PdSi (space group Pnma, no. 62), freestanding 1.68-nm-thick (100)-oriented thin film, 24 atomic planes, both surfaces ending in Si 0.97 Å above the adjacent Pd plane as cut | r2SCAN meta-GGA | density of states at the Fermi level 0.371 states/(eV atom)
W (space group Im-3m, no. 229), Cr randomly substituted for W, 6.0 for every 100 atomic sites of the perfect crystal | LDA on PBEsol geometries | density of states at the Fermi level 0.50 states/(eV atom)
Ru (space group P6₃/mmc, no. 194), W randomly substituted for Ru, 3.1 for every 100 atomic sites of the perfect crystal | LDA on PBEsol geometries | density of states at the Fermi level 0.83 states/(eV atom)
Pd₂Al₃ (space group P-3m1, no. 164), freestanding 1.05-nm-thick (11-20)-oriented thin film, thickness of 5 atomic planes | r2SCAN meta-GGA | density of states at the Fermi level 0.295 states/(eV atom)
Al₃Zr (space group I4/mmm, no. 139), free-standing [110] nanowire (d = 0.56 nm), D0_23, 8-atom axial repeat (Al₆Zr₂) | r2SCAN meta-GGA (remark: partly reconstructed from the ideal cut; magnetic here, unlike the bulk, perhaps spuriously) | density of states at the Fermi level 0.385 states/(eV atom)
Ru₂Al₃ (space group I4/mmm, no. 139), C atoms dispersed at random in the lattice interstices, 6.0 for every 100 atomic sites of the perfect crystal | DFT (PBEsol) | density of states at the Fermi level 0.30 states/(eV atom)
TaC (space group Fm-3m), free-standing 1.11 nm thick (110) film, 7 atomic layers | RPBE on rescaled r2SCAN geometries | density of states at the Fermi level 0.387 states/(eV atom)
NiAl (space group Pm-3m, no. 221), Si randomly substituted for Al, 50% of Al sites, equivalent to 25.0 per 100 total lattice sites | DFT (PBEsol) | density of states at the Fermi level 0.26 states/(eV atom)
ScAl (space group Pm-3m, no. 221), free-standing [111] nanowire (d = 1.26 nm), 38-atom Al₁₉Sc₁₉ repeat unit | RPBE on rescaled r2SCAN geometries (remark: partly reconstructed from the ideal cut; functionals differ widely on its moments) | density of states at the Fermi level 0.876 states/(eV atom)
TiSi₂ (space group Cmcm, no. 63), freestanding 1.07-nm-thick (001)-oriented thin film, thickness of 6 atomic planes | r2SCAN meta-GGA | density of states at the Fermi level 0.276 states/(eV atom)
Al₃Hf (space group I4/mmm, no. 139), free-standing [100] nanowire (d = 1.15 nm), D0_22, 24-atom repeat unit (Al₁₈Hf₆) | r2SCAN meta-GGA (remark: partly reconstructed from the ideal cut) | density of states at the Fermi level 0.491 states/(eV atom)
CuAl₂ (space group I4/mcm, no. 140), freestanding 1.12-nm-thick (101)-oriented thin film, 18 atomic layers thick, terminated on each side by Al 0.34 Å above the next Cu plane before relaxation, ordered top-side O adsorption at 4.3×10¹⁴ atoms/cm² | RPBE on rescaled r2SCAN geometries | density of states at the Fermi level (per atom of the conductor) 0.359 states/(eV atom)
ZrSi₂ (space group Cmcm, no. 63), O atoms dispersed at random in the lattice interstices, 5.9 for every 100 atomic sites of the perfect crystal | LDA on PBEsol geometries | density of states at the Fermi level 0.25 states/(eV atom)
NbSi₂ (space group P6₂22, no. 180), freestanding 2.2-nm-thick (0001)-oriented thin film, thickness of 10 atomic planes | PBEsol + non-self-consistent spin-orbit coupling on rescaled r2SCAN geometries | density of states at the Fermi level 0.551 states/(eV atom)
MoP (space group P-6m2, no. 187), freestanding 3.02-nm-thick (0001)-oriented thin film, thickness 19 atomic layers, two Mo-terminated surfaces, plus an ordered top-side N adlayer, areal density 5.5 at./nm² | RPBE on rescaled r2SCAN geometries | density of states at the Fermi level (per atom of the conductor) 0.521 states/(eV atom)
Cu₂Al₃ (space group P-3m1, no. 164), freestanding 0.61-nm-thick (11-20)-oriented thin film, thickness of 3 atomic planes | r2SCAN meta-GGA | density of states at the Fermi level 0.268 states/(eV atom)
Nb₃Al (space group Pm-3n, no. 223), free-standing [100] nanowire (d = 0.83 nm), 16-atom Al₄Nb₁₂ repeat unit | r2SCAN meta-GGA (remark: magnetic here, unlike the bulk, perhaps spuriously; another spin state competes; another spin state is nearly tied, and may conduct very differently) | density of states at the Fermi level 0.290 states/(eV atom)
Ru₂Si (space group Pnma, no. 62), free-standing [100] nanowire (d = 0.87 nm), 24-atom Ru₁₆Si₈ repeat unit | PBEsol + non-self-consistent spin-orbit coupling on rescaled r2SCAN geometries (remark: partly reconstructed from the ideal cut) | density of states at the Fermi level 0.639 states/(eV atom)
Hf₂Si (space group I4/mcm, no. 140), disorder due to antisite defects, degree of long-range order η = 0.74, 1 for perfect order, 0 for a random alloy | DFT (PBEsol) | density of states at the Fermi level 0.62 states/(eV atom) | energy above the perfect crystal 0.283 eV/atom
CaSi (space group Cmcm, no. 63), Ca randomly substituted for Si, 12% of Si sites, equivalent to 6.2 per 100 total lattice sites | DFT (PBEsol) (remark: many defects may have changed form on relaxing) | density of states at the Fermi level 0.57 states/(eV atom)
LuSi (space group Cmcm, no. 63), disorder due to antisite defects, degree of long-range order η = 0.75, 1 for perfect order, 0 for a random alloy | DFT (PBEsol) (remark: the lattice partly rebuilt itself on relaxing; a cell changed shape, which a film might not allow; not fully relaxed) | density of states at the Fermi level 0.55 states/(eV atom) | energy above the perfect crystal 0.283 eV/atom
Ta (space group Im-3m, no. 229), I randomly substituted for Ta, 3.0 for every 100 atomic sites of the perfect crystal | LDA on PBEsol geometries | density of states at the Fermi level 1.2 states/(eV atom)